Calculated properties

Task: estimate the rev-vdW-DF2 result for the elementary step WOF* → WF* + O* on the Si termination of tetragonal WSi₂(112) at 9.6 nm⁻² F precoverage (surface cell area 1.24 nm²) (remark: the barrier may be too high, as the path starts above the reactants' lowest state; the surface itself rearranges; may include a further rebuilding of the surface).
Answer: W-O distance in the transition state (breaking bond) 3.15 Å, magnitude of the transition state's imaginary frequency (rigid slab) 58 cm-1, net Bader charge on the adsorbate in the transition state -1.16 e and zero-point correction to the forward barrier -0.03 eV